First-principles data

Formula  Case  Theory  Remark  Result
OH-terminated amorphous HfO2 (6.7 OH nm⁻²)  reaction HfCl4 → HfCl3* + Cl* at a full inhibitor layer of iodoethane (bound by EtI → C2H5* + I*; 1.7 per nm²), less one molecule per cell,, lateral cell area 1.19 nm², under 10 Pa of gas  transition-state theory on r²SCAN+rVV10  not checked against measurements; one patch of a glass that a learned potential made; with estimated vibrations  log10 of the attempt frequency for reaction from the adsorbed state in s⁻¹ at 250 °C 12.6; decadic logarithm of the rate coefficient in s⁻¹ for reaction out of the adsorbed state at 250 °C -0.8
clean (100) surface of TiN  reaction [C4H9O3P]H* + MoOCl4 → [C4H9O3P]MoOCl3* + HCl at a full inhibitor layer of butylphosphonic acid (bound by BuPO3H2 → PC4H10O3* + ½ H2; 5.6 per nm²), lateral cell area 1.78 nm², under 10 Pa of gas  transition-state theory on r²SCAN+rVV10  not checked against measurements; each molecule is taken to wait as the bound ion; from a constrained structure, not a true saddle; its electronic state is in doubt; the adsorbed precursor is ionized, so this holds only at about one per cell; with estimated vibrations  log10 of the attempt frequency for reaction from the adsorbed state in s⁻¹ at 400 °C 10.9; decadic logarithm of the rate coefficient in s⁻¹ for reaction out of the adsorbed state at 400 °C -35.0